DFT results

ordered Ba0.375Sr0.625Ge2 (space group Pm) by HISS (remark: doubtful: the cells may differ in a second way, such as a distortion that only some of them made, so their differences needn't come from the stated change) → theoretical bandgap 0.80 eV
PbZn4S3Se2 (space group C2/m) by PET-MAD-S 1.6 (machine-learned potential) → minimum optical phonon frequency ω_min at the Γ point (imaginary modes negative) -70.27 cm^-1
Mg3Pt2In (space group P4/mmm) by r2SCAN+SOC → theoretical bandgap 0.00 eV
Pb3Sn2Se5 (space group R-3m) by DFT (PBEsol) (remark: without LO-TO splitting) → ω_max(Γ) 154 cm^-1
Al4PAsSb2 (space group Amm2) by HSE06 hybrid DFT → theoretical minimum vertical band gap 1.296 eV
MgHf3C4 (space group Pm-3m) by DFT (PBEsol) → cell volume per atom 12.2 Å3/atom
Ba2Pt (space group R-3m) by AM05 → average DOS within approximately ±0.4 eV of the Fermi level 0.636 states/eV per atom
Ti6Al2O (space group Fm-3m) by HSE06 hybrid DFT → cell volume per atom 14.8 Å3/atom
Lu2Zr2S7 (space group Fd-3m) by SevenNet-l3i5 (machine-learned potential) → formation energy per atom -1.57 eV atom⁻¹
Si7C (space group Pmm2) by GFN1-xTB (tight binding) (remark: without LO-TO splitting) → ω_max(Γ) 562 cm^-1
Pb5S2Se2Te (space group R3m) by HSE06 hybrid DFT → theoretical minimum vertical band gap 0.860 eV
Rb2NaGaI4 (space group P2/m), on the lattice of K2NaGaI4 by DFT-LDA → theoretical bandgap 2.82 eV